First-principles data

crystal & system & method & remark & Si 2p3/2 BE (vs. E$_{vac}$ of the adsorbate-free surface, one-point calibration to experiment) [eV] \\
\hline
clean (110) surface of GaAs & Si atom (bonded to 4 O) of intact adsorbed Si(OEt)4, at a coverage of 0.74/nm² & r²SCAN ΔSCF on r²SCAN+rVV10 geometries & its lab check passed, but had no case like this & 108.32 \\